{"formula": "OH-terminated amorphous SiO2 (4.1 OH nm⁻²)", "case": "band of the symmetric Si-O stretch of O bonded to two Si (mixed with the skeletal bend at Si bonded to C, Cl and two O; the higher in wavenumber of 2 such; 3 modes per cell) at the reacting site after the step O-H* + O-Si(nPr)Cl2* → (O)2Si(nPr)Cl* + HCl (earlier: Si(nPr)Cl3 binds at O-H and loses Cl as HCl), supercell cross-section 1.5 nm²", "xc": "r²SCAN+rVV10", "remark": "one small patch, and a learned potential made the glass; the product may have lower forms; less sure, as it couples to atoms that were held", "share of the assigned vibration in the band [%]": 37}